Q: What does r2SCAN give for Zr on Hf's site next to interstitial Li in monoclinic HfO2 (P21/c) (charge +1)?
A: The Q_Hf (Bader, single atom at r = 3.0 Å from the defect centre) is 2.60 e, the Q_O (Bader, single atom at r = 3.0 Å from the defect centre) is -1.35 e, the O Bader charge averaged over 2 atoms located 3.1 Å from the center of the defect is -1.33 e, the Q_O (Bader, single atom at r = 3.3 Å from the defect centre) is -1.35 e, the Q_O (Bader, single atom at r = 3.6 Å from the defect centre) is -1.35 e and the Q_O (Bader, single atom at r = 3.7 Å from the defect centre) is -1.36 e.

Task: estimate the r2SCAN result for the (W_Hf–V_O) defect complex in ordered Hf0.5Zr0.5O2 (Pc, no. 7) (polar orthorhombic phase, Hf and Zr in alternate (001) planes, charge +2, on the O site with 2 Hf at 2.13 to 2.25 Å and 2 Zr at 2.13 to 2.26 Å, atom: Hf with 6 O at 2.01 to 2.22 Å, 2.4 Å from the defect) (remark: the ground state's spin is unsure).
Answer: net Bader charge on Hf in the ground state 2.61 e and Δq_Bader(Hf) relative to the pristine bulk -0.05 e

Task: estimate the r2SCAN result for a Hf atom (bonded to 6 O at 1.99 to 2.63 Å; bonded to the added O; 2.5 Å into the monoclinic HfO2(010) from the electrode's outer plane) at interstitial O (1.5 Å outside the electrode's outer plane) in a stack of monoclinic-phase HfO2(010) between two Mo(110) electrodes (remark: one small model of the interface).
Answer: Hf Bader charge (ground state) 2.48 e and number of electrons gained by the core-ionized atom in bands within ~1 eV of EF 0.43

Q: What does r2SCAN on r2SCAN+rVV10 geometries give for a Hf atom (bonded to 4 F, and to 3 N of the surface) of intact adsorbed HfF4 on TiN(111), with a full layer of NH in the places of the next N (coverage 1.08 per nm²) (remark: an idealized termination)?
A: The Hf Bader charge (ground state) is 2.68 e, the atoms-in-molecules (AIM) charge on Hf with the core vacancy present and its charge counted is 2.79 e and the extra electrons in the adsorbate's Bader volumes with the core hole relative to the ground state (overestimate of charge transfer) is 0.62.

Q: What does r2SCAN on r2SCAN+rVV10 geometries give for a Hf atom (bonded to 4 Br, and to F of the surface) of intact adsorbed HfBr4 on β-Si3N4(0001) with 6.0 F and 6.0 NH per nm² (coverage 0.67 per nm²)?
A: The Hf Bader charge (ground state) is 2.21 e, the atoms-in-molecules (AIM) charge on Hf with the core vacancy present and its charge counted is 2.10 e and the extra electrons in the adsorbate's Bader volumes with the core hole relative to the ground state (overestimate of charge transfer) is 0.08.

Task: estimate the r2SCAN on r2SCAN+rVV10 geometries result for a Hf atom (in C9H24HfN3; bonded to 3 N, and to 2 O of the surface) of the adsorbed product of the step O-H* + Hf(NEtMe)4 → O-Hf(NEtMe)3* + HNEtMe on hydroxylated w-ZnO(10-10), 3.0 OH_t + 3.0 OH_b + 3.0 H2O per nm² (θ = 0.75 nm⁻²) (remark: the product may have lower forms).
Answer: Hf Bader charge (ground state) 2.44 e, atoms-in-molecules (AIM) charge on Hf with the core vacancy present and its charge counted 2.46 e and extra electrons in the adsorbate's Bader volumes with the core hole relative to the ground state (overestimate of charge transfer) 0.23